Q: What does DFT-PBE give for Al₉Ca₃MnSi₅ [P6̄2m]?
A: The net magnetic moment μ is 0.00 μ_B/atom.

Task: estimate the revPBE result for Bi₂IrMnO₆ [P4mm].
Answer: net magnetic moment μ 0.43 μ_B/atom

Q: What does DFT-PBEsol give for AuCu3-type NdPt₃?
A: The net magnetic moment μ is 0.68 μ_B/atom.

Q: What does DFT-PBE give for cubic perovskite F₃KNi [Pm3̄m] (under biaxial strain of +1.5% in the (001) plane)?
A: The net magnetic moment μ is 0.00 μ_B/atom.

Task: estimate the LDA (VWN) result for CoNi₂Pd [F4̄3m].
Answer: net magnetic moment μ 0.83 μ_B/atom

Q: What does DFT-PBE give for ErZn₅ [P6/mmm] (under uniaxial strain of -1.5% in the [0001] direction) (remark: doubtful: the cells may be in different spin or electronic states, so their differences needn't come from the stated change)?
A: The net magnetic moment μ is 0.43 μ_B/atom.

Q: What does PBE+U give for Mg2FeNbO6 [P21/m]?
A: The net magnetic moment μ is 0.00 μ_B/atom.

Task: estimate the DFT-r2SCAN result for a 2D form of Br₂Co.
Answer: net magnetic moment μ 1.00 μ_B/atom

Q: What does DFT-PBE give for Bi₄Na₈V [Fd3̄m]?
A: The net magnetic moment μ is 0.08 μ_B/atom.

Task: estimate the DFT-r2SCAN result for HfO₈Ti₂V [Pm] (under uniaxial strain of +2.4% in the [100] direction).
Answer: net magnetic moment μ 0.08 μ_B/atom

Q: What does DFT-PBE give for As₂MnNi [P3̄m1] (remark: not the ground state)?
A: The net magnetic moment μ is 0.58 μ_B/atom.

Task: estimate the RPBE result for CoIrMo₆ [Pm3̄] (under biaxial strain of +1.5% in the (111) plane).
Answer: net magnetic moment μ 0.25 μ_B/atom

Q: What does DFT-PBEsol give for NiRu₅Ti₄ [P4/mmm] (under biaxial strain of -0.5% in the (110) plane)?
A: The net magnetic moment μ is 0.13 μ_B/atom.

Q: What does DFT (LDA) give for AuNiO2 [P63/mmc] (-1.5% uniaxial strain along [1-100])?
A: The net magnetic moment μ is 0.12 μ_B/atom.

Task: estimate the PBE+U result for NiO₄TlV [Pnma].
Answer: net magnetic moment μ 0.00 μ_B/atom

Q: What does DFT-PBE give for F₄MgMn [P4/mmm]?
A: The net magnetic moment μ is 0.83 μ_B/atom.